First-principles data

Calculations on C interstitial near the nitrided SiO$_{2}$–4H-SiC(11-20) interface (in amorphous SiO$_{2}$, 5.3 Å from interface 2, coordinated by 1 O and 1 Si in charge state +2 and by 1 O and 2 Si in charge state -1) with HISS (remark: one site in one model; a metastable level in HSE06; includes a wider rearrangement of the stack; the same calculation in HSE06 missed its lab check) yield a thermodynamic charge-state transition energy (+2/+1) measured from the valence band top of 4H-SiC of 0.73 eV and a thermodynamic charge-state transition energy (+1/0) measured from the valence band top of 4H-SiC of 0.08 eV.